Simulation summary

Calculations on an N atom (in C6H18N3Ti; bonded to 2 C and Ti, and to Ga of the surface) of the adsorbed product of the step Ti(NMe2)4 → Ti(NMe2)3* + NMe2* on bare, unpassivated (110) GaAs (coverage 0.74 per nm²) with r2SCAN ΔSCF on r2SCAN+rVV10 geometries (remark: not checked against measurements; the product may have lower forms) yield a N 1s binding energy shift relative to N bonded to 2 C and Ti in gas-phase TDMAT of 0.94 eV, an initial-state part of the N 1s shift (relative to N bonded to 2 C and Ti in gaseous Ti(NMe2)4) of 2.64 eV and a final-state (screening) part of the N 1s shift (relative to N bonded to 2 C and Ti in gaseous Ti(NMe2)4) of -1.70 eV. Calculations on gaseous RhH(chd) (name: (1,3-cyclohexadiene)hydridorhodium) with CCSD(T)//ωB97X-D3(BJ) (remark: not checked against measurements) yield a vertical IP of 7.55 eV, an adiabatic ionization energy (rearranged cation) of 6.72 eV, a vertical first electron affinity of 0.46 eV, an AEA of 0.79 eV and a vertical detachment energy of the anion of 0.92 eV. With HSE06, we obtain for Mo_{Al} in tetragonal ordered AlSb0.5As0.5 (P-4m2, No. 115) (an ordered alloy) a maximum stable charge state of 1 e and a lowest value of q among the stable charge states of 0.00 e. Calculations on Bi_{As} in luzonite Ga0.75Al0.25As (P-43m, No. 215) (an ordered alloy) with DD-RSH-CAM yield a sole stable charge state of 0.00 e. With HSE06, we obtain for Br adsorbed on free-standing single-layer 2H-MoSe2 (remark: not checked against measurements) a binding energy of the free neutral atom to the sheet (positive if bound) of 0.54 eV. Calculations on an ordered monolayer of the carboxylic acid C7H5F9O2 (R-COOH → RCOO* + H*, R = 1H,1H,2H,2H-perfluorohexyl, H* on a surface anion) on clean TiO2 anatase (101) with optB88-vdW on rev-vdW-DF2 geometries (remark: not checked against measurements; a small difference, which magnifies errors) yield a reaction energy per additional molecule as coverage goes from 2.07 to 2.58 nm⁻² (negative if favourable) of -2.4 eV and a reaction energy per additional molecule as coverage goes from 2.58 to 3.45 nm⁻² (negative if favourable) of -1.6 eV. With PBEsol on HSE06 geometries, we obtain for a Ge dangling bond (backed by three Ge) with added F (charge 0; at the interface; nearest its centre are F at 0.9 Å, Ge at 0.9 Å and Ge at 2.7 Å) in a stack of HfO2/Ge(001) interface (remark: atoms' shifts narrowly missed their lab check; one small model of the interface) an initial-state shift in the 1s binding energy of one oxygen atom caused by the defect centered 4.0 Å away of 0.10 eV, an initial-state shift in the 1s binding energy of one oxygen atom caused by the defect centered 4.1 Å away of -0.05 eV, an initial-state shift in the 2p binding energy of one germanium atom caused by the defect centered 4.3 Å away of 0.06 eV, an initial-state shift in the 4f binding energy of one hafnium atom caused by the defect centered 4.3 Å away of -0.01 eV and an average initial-state Ge 2p BE shift due to the defect for 2 atoms 4.5 Å from its center of 0.07 eV. Calculations on the reaction Mo((CH3)3CN)2(N(CH3)2)2* → Mo((CH3)3CN)2(CH3NCH2)(N(CH3)2)* + H* on Mo(321) precovered with 3.0 N(CH3)2 per nm² (1.67 nm² cell) with optB88-vdW//rev-vdW-DF2 (remark: the same calculation in rev-vdW-DF2 missed its lab check on clean surfaces' barriers; any barrier to entering the layer is left out; further bonds break past the saddle) yield a saddle-point energy with respect to the gaseous reactant of 0.58 eV. Calculations on the reaction Hf(NH2)3* + Cl* + NH3(g) → Hf(NH2)4* + HCl(g) at a top Hf atom (originally bonded to 4 O and 3 Cl) on Cl-covered monoclinic HfO2(-111), 9.2 Cl atoms/nm² (1.31 nm² cell) with rev-vdW-DF2//r2SCAN+rVV10 (remark: not checked against measurements; includes the strain of a crowded layer; may include a rearrangement of the surface) yield a reaction energy for uptake of the ligand of 0.59 eV. Calculations on the reaction Ni(tmeda)Cl2* + Al(CH3)3* → Ni(tmeda)Cl* + Al(CH3)3Cl* on Ni(111) (tmeda: tetramethylethylenediamine) with harmonic transition-state theory on RPBE//rev-vdW-DF2 (remark: the path may rise further; only an estimate, as no saddle converged) yield a log10 of the forward rate coefficient in s⁻¹ per surface site at 200 °C, for unit coverages of the reactants of 12.1, a log10 of the forward rate coefficient in s⁻¹ per surface site at 300 °C, for unit coverages of the reactants of 12.2 and a log10 of the forward rate coefficient in s⁻¹ per surface site at 400 °C, for unit coverages of the reactants of 12.3. With HSE06 on r2SCAN geometries, we obtain for substitutional As on the Si site at a perfect screw dislocation in cubic Si (Fd-3m, No. 227) (Burgers vector 1/2⟨110⟩, line along ⟨110⟩, core structure: glide set, reconstructed with a double period, one defect per 15.4 Å of line) (remark: the same calculation in r2SCAN missed its lab check) an E_b to the dislocation (E_b > 0 attractive), E_F − E_VBM = 0.22 eV of 0.08 eV and an E_b to the dislocation (E_b > 0 attractive), E_F − E_VBM = 0.95 eV of 0.28 eV. Calculations on monolayer MoS2 sandwiched between two WS2 monolayers with the bottom-to-top stacking sequence AbA CaC AcA (sites lettered from the bottom, anions in capitals, strained to a common lattice) with rev-vdW-DF2 (remark: not checked against measurements; this method probably binds layers somewhat too strongly) yield an interlayer E_bind (per interface) of 22.66 meV/Å². Calculations on a Si atom (bonded to 1 S at 2.15 Å and 3 Si at 2.30 to 2.36 Å; bonded to the added S; 0.9 Å into the Si from the interface) at a Si dangling bond (backed by three Si, a centre of the Pb family) with added SH (charge 0; 0.3 Å into the amorphous SiO2 from the interface) in a stack of SiO2 on Si(001) (model 3) with HSE06 (remark: one small model of the interface) yield an IAO partial charge on Si in the ground state of 0.14 e. Calculations on vacancy-mediated gold diffusion in orthorhombic Mo2C (Pbcn, No. 60) (on Mo's site, paired with a vacancy of Mo, axes a < c < b) with r2SCAN yield a Bader charge on Au at the saddle point of -0.34 e, an Au magnetic moment at the saddle point of 0 μB, a V_rel (saddle point) of 0.2 Å3, a closest Au-C contact in the saddle-point configuration of 2.22 Å and a closest Au-Mo contact in the saddle-point configuration of 2.86 Å. With PBEsol, we obtain for random substitution of iridium by tungsten in cubic Ir (Fm-3m, No. 225) (12.0 per 100 lattice sites) a typical W–W nearest-neighbor distance of 2.83 Å, a typical nearest-neighbor distance from W to Ir of 2.66 Å and a typical Ir–Ir nearest-neighbor distance of 2.69 Å. With PBE0-D3(BJ)//ωB97X-D3(BJ), we obtain for the gas-phase dissociative electron attachment e⁻ + MgPhCl → MgPh⁻ + Cl (remark: not checked against measurements) a reaction threshold energy from thermochemistry at 0 K of 3.61 eV. Calculations on an ordered monolayer of the alkyne C6H10 (C-H* + R-C≡CH → C-CH=CHR*, R = butyl) on diamond(111) surface whose top C atoms each carry one H (5.21 molecules per nm², 2 per cell) with rev-vdW-DF2 (remark: this kind of calculation missed its lab check; such tilts were far too large) yield a mean θ_tilt (tail axis to surface normal) of 27.5 °. Calculations on a near-interface V_O at the 4H-SiC(1-100)/SiO2 interface (2.0 Å into the amorphous SiO2 from interface 1, at a site bonded to 2 Si) with HSE06 (remark: one site in one model; one charge is only metastable; a nearby site is lower; a lower state of another sort isn't counted; this method missed its lab check) yield a defect level (+1/0) above E_V of a-SiO2 of 1.53 eV and an energy from the +1/0 transition level up to the amorphous SiO2 CBM of 5.95 eV. With optB86b-vdW, we obtain for a bilayer of H-MoSeTe (Te-Mo-Se from the bottom) on H-MoSeTe (Se-Mo-Te from the bottom) in AbA BaB stacking (sites lettered from the bottom, anions in capitals) (remark: not checked against measurements; sensitive to the choice of valence shells) a vertical distance between the nearest atomic planes of adjacent layers of 3.461 Å. With r2SCAN+rVV10//rev-vdW-DF2, we obtain for the reaction Ni(acac)2(g) + 1/3 Si3H8(g) → NiSi(s) + 2 Hacac(g) + 1/3 H2(g) (Hacac: acetylacetone (enol), acac: acetylacetonate) (remark: this method missed its lab check, putting depositions too far uphill) a ΔE_el for the reaction of -1.58 eV, a free energy change of the reaction at 200 °C, 1 bar of each gas of -2.22 eV, a free energy change of the reaction at 300 °C, 1 bar of each gas of -2.36 eV and a free energy change of the reaction at 400 °C, 1 bar of each gas of -2.50 eV. Calculations on a free-standing 0.71 nm thick (10-10) film of Ta2N (P-3m1) (8 atomic layers, both faces Ta-terminated and cut 0.89 Å above the next Ta layer) with RPBE on rescaled r2SCAN geometries (remark: functionals differ widely on its moments) yield an electronic density of states at the Fermi energy, N(E_F) of 0.836 states/(eV atom). With r2SCAN on r2SCAN+rVV10 geometries, we obtain for a free-standing (111) film of 6 cation layers cut from polar orthorhombic (Pca21) ZrO2 (polar axis c, with 1 × (OH⁻ added on the positive face and H⁺ added on the negative face), doped with 1 Ge for Zr per 46 Å² cell, dopants in the middle layers) (remark: not checked against measurements; sensitive to the arrangement of H; its sign can depend on which middle layer the dopants took) a ΔE_vac(doped) − ΔE_vac(undoped) with ΔE_vac taken as positive minus negative polar face of 0.31 eV. Calculations on an In atom (bonded to 6 O; to 5 O without the defect; 3.97 Å from the defect) at an O vacancy (charge +2; the missing O was bonded to 2 In and 1 Ga; nearest metals Ga at 2.1 Å, In at 2.3 Å, In at 3.2 Å, In at 3.2 Å and Zn at 4.0 Å) in amorphous InGaZnO4 of low density (4.75 g/cm³) with HSE06 on r2SCAN geometries (remark: such values missed their lab check, which had only other elements; a learned potential made the glass; includes a lasting rearrangement of the glass; the sign means little, as η is near 1) yield a QCC C_Q for In-115 of -261 MHz. With r2SCAN, we obtain for an O atom (bonded to 2 In and 2 Zn; 2.79 Å from the defect) at an O vacancy (charge +2; the missing O was bonded to 2 Ga and 2 Zn; nearest metals Ga at 1.9 Å, Zn at 2.4 Å, Ga at 2.4 Å, Zn at 2.5 Å and Zn at 3.6 Å) in amorphous In-Ga-Zn oxide (In:Ga:Zn = 2:1:3) (remark: not checked against measurements; a learned potential made the glass; includes a lasting rearrangement of the glass; without the cell's charged background, about 0.2 eV higher per unit of positive charge; with the core hole its sign may differ) an initial-state O 1s core-level shift (CLS) from the mean O binding energy in the defect-free film of -0.07 eV and a change in the atom's initial-state O 1s binding energy on introducing the defect of 0.05 eV. Calculations on V_O with 2 Y on 2 neighbouring Hf sites near the m-HfO2(001)/a-SiO2 interface (0.2 Å into the monoclinic HfO2 from interface 1) with r2SCAN (remark: one site in one model; one charge is only metastable; the defect moves or rebonds away from this site; the same calculation in HSE06 missed its lab check) yield an E(+1/0) − E_v, m-HfO2 of -1.09 eV and an E(0/-1) − E_v, m-HfO2 of 6.28 eV. Calculations on the Al_{Si}-v_{O} associate in sinoite (Si2N2O) (charge -1, C1 symmetry) with r2SCAN yield an average distance between the defect Al atom and 3 neighboring N atoms of 1.863 Å and a total spin magnetic moment of 0 μB. With r2SCAN ΔSCF, we obtain for a Zn atom (neighbours O at 1.96, 2.00 and 2.14 Å; H at 1.63 Å; nearest metal Ga at 2.86 Å; 1.63 Å from the defect) at an O vacancy holding one H (charge +1; as H on metal; the missing O was bonded to 2 Ga and 2 Zn; nearest metals Zn at 1.9 Å, Ga at 1.9 Å, Zn at 2.4 Å, Ga at 2.4 Å and Zn at 3.4 Å) in amorphous Ga-Zn-O with Ga:Zn = 2:1 (remark: not checked against measurements; a learned potential made the glass; without the cell's charged background, about 0.2 eV higher per unit of positive charge) a core-electron binding energy shift ΔCEBE of Zn 2p from the Zn mean in the defect-free film of 0.52 eV. With r2SCAN, we obtain for amorphous SiOₓ (x = 1.75) containing one interstitial Mg atom (charge 0, mean over cells' lowest sites) (remark: the glass is a bond-switching model) a total magnetic moment of 0.0 μB. With PW6B95-D3(BJ)//ωB97X-D3(BJ), we obtain for gaseous Rh(acac)Cl2 (acac: acetylacetonate) a singlet energy relative to the triplet of 7.9 kJ mol⁻¹. With LAK with a full core hole on r2SCAN geometries, we obtain for an O atom (neighbours Zn at 1.88 Å (which has 4 O), Zn at 2.01 Å (5 O), In at 2.12 Å (6 O); 2.95 Å from the defect) at an O vacancy (charge +2; the missing O was bonded to 2 In and 1 Zn; nearest metals In at 2.1 Å, Zn at 2.4 Å, In at 3.0 Å, Zn at 3.0 Å and In at 3.2 Å) in amorphous In-Zn-O with In:Zn = 2:1 (1 eV broadening, energy scale calibrated to ZnO's measured peak) (remark: such values missed their lab check; a learned potential made the glass; includes a lasting rearrangement of the glass) an E_onset (O K-edge, σ = 0.25 Mb) of 530.97 eV, an O K-edge absorption centroid position in the 528–548 eV window of 538.44 eV, a position of the 1st of 3 absorption peaks at the O K edge of 533.8 eV, an energy of the 2nd of 3 maxima in the oxygen K-edge X-ray absorption spectrum of 539.2 eV and an oxygen K-edge NEXAFS peak position (3rd peak out of 3) of 544.8 eV. Calculations on N_{O} in theta-Al2O3 (on the O site with 3 Al neighbours at a mean 1.79 Å, net spin 1 μB at charge 0 and 0 μB at charge -1, in a metastable form at charge -1) with r2SCAN (remark: such values missed their lab check) yield a relaxation energy in charge state 0, from the equilibrium geometry of charge state -1 of 1.24 eV, an electron–phonon coupling strength (Huang–Rhys factor) in charge state 0, from the geometry of charge state -1 of 17, an effective phonon frequency ħΩ for charge state 0 in the 0/-1 configuration coordinate diagram of 64 meV, a relaxation energy in charge state -1, from the equilibrium geometry of charge state 0 of 1.29 eV, an electron–phonon coupling strength (Huang–Rhys factor) in charge state -1, from the geometry of charge state 0 of 17 and an effective phonon frequency ħΩ for charge state -1 in the 0/-1 configuration coordinate diagram of 68 meV. Calculations on the Sn_{Ge}-F_{i} associate in Ge (at the measured lattice, charge +1, atom: Sn with 1 F at 2.08 Å and 3 Ge at 2.55 to 2.57 Å, part of the defect) with PBEsol ΔSCF on r2SCAN geometries (remark: such values missed their lab check, which had only other elements; one k-point can split like atoms by about 0.3 eV; less sure, as charge may have moved towards the hole) yield a Sn 3d BE shift referenced to the tin-on-germanium defect with charge 0 of 0.67 eV.